Computed values

According to DFT-PBEsol, wurtzite AlN alloyed with Mg and Zr at 16.7% and 16.7% of the cation sites, respectively (zero external stress, random alloy modelled by one Al$_{32}$Mg$_{8}$Zr$_{8}$N$_{48}$ SQS) (remark: the same calculation in HSE06 missed its lab check) has a computed E$_{gap}$ (counting any defect levels) of 2.00 eV.
At the DD-PBE0 on r2SCAN+rVV10 geometries level, a periodic (110) heterostructure of alternating B1-phase MgO and BeO layers ((m, n) = (7, 1) cation planes, stress σ = 0, SG Pm) (remark: not checked against measurements) shows a computed E$_{gap}$ of 8.05 eV.
At the HSE06 on r2SCAN+rVV10 geometries level, t-phase (P42/nmc) ZrO$_{2}$ with an uncompensated O-vacancy concentration of 1.56% of O sites (coherent with the polar phase's (111) plane at +2% biaxial strain, in its own energetically preferred orientation, Zr$_{32}$O$_{63}$ simulation cell) (remark: not checked against measurements) shows a computed E$_{gap}$ (counting any defect levels) of 2.29 eV.
According to HSE06 on r2SCAN+rVV10 geometries, an AbA BcB-stacked MoS$_{2}$ bilayer at 0° twist (with +1% biaxial strain applied, stacking notation starts at the bottom, capitals mark anions) (remark: not checked against measurements) has a computed E$_{gap}$ of 1.46 eV.
According to DFT (LDA), Hf$_{0.5}$Zr$_{0.5}$O$_{2}$:Sb (12.5 cat%) in the monoclinic P21/c phase with compensating V_O on 3.12% of sites (zero external stress, random alloy modelled by one Hf$_{14}$Zr$_{14}$Sb$_{4}$O$_{62}$ SQS) (remark: not checked against measurements) has a computed E$_{gap}$ (counting any defect levels) of 1.96 eV.
According to DD-PBE0 on r2SCAN+rVV10 geometries, Ga-doped rutile TiO$_{2}$ (3 Ga on Ti sites and 1 on interstitial sites per 16 f.u.) (lowest-energy config. found, stress σ = 0, s.g. P1) (remark: not checked against measurements; the rutile cell can't hold a distortion that may lower it) has a computed E$_{gap}$ of 3.69 eV.
At the HSE06 on r2SCAN+rVV10 geometries level, antipolar orthorhombic (Pbca) HfO2 with C on 12.5% of the cation sites (stress-free, one quasi-random Hf28C4O64 cell) (remark: not checked against measurements) shows a computed E$_{gap}$ (counting any defect levels) of 5.10 eV.
At the HSE06 on r2SCAN+rVV10 geometries level, polar orthorhombic (Pca21) ZrO2 with Ba on 3.12% of the cation sites and compensating vacancies on 1.56% of the O sites ((111) film at -3% biaxial strain, one quasi-random Zr31BaO63 cell) (remark: not checked against measurements) shows a computed E$_{gap}$ (counting any defect levels) of 5.24 eV.
According to HSE06 on r2SCAN+rVV10 geometries, tetragonal (P42/nmc) HfO2 with Gd on 6.25% of the cation sites, Ti on 3.12% of the cation sites and compensating vacancies on 1.56% of the O sites (stress-free, one quasi-random Hf29Gd2TiO63 cell) (remark: not checked against measurements; 4f levels left out) has a computed E$_{gap}$ (counting any defect levels) of 5.38 eV.
At the HSE06 on r2SCAN+rVV10 geometries level, TiO$_{2}$ in the rutile structure with Sc on 2 of the Ti sites and 1 O site left vacant in 12 formula units (lowest in energy of the configurations tested, no applied stress, space group Pm) (remark: not checked against measurements; the rutile cell can't hold a distortion that may lower it) shows a computed E$_{gap}$ of 3.49 eV.
According to DFT-PBEsol, polar o-ZrO$_{2}$ with 3.12% of the cations replaced by Zn and 1.56% of the O sites left vacant as compensation ((111) film, ε$_{xx}$ = ε$_{yy}$ = -2%, single SQS cell (Zr$_{31}$ZnO$_{63}$)) (remark: not checked against measurements) has a computed E$_{gap}$ (counting any defect levels) of 3.49 eV.
According to hybrid DFT (HSE06), monoclinic (P21/c) Hf0.5Zr0.5O2 with S on 3.12% of the anion sites (zero external stress, random alloy modelled by one Hf$_{16}$Zr$_{16}$O$_{62}$S$_{2}$ SQS) (remark: not checked against measurements) has a computed E$_{gap}$ (counting any defect levels) of 3.81 eV.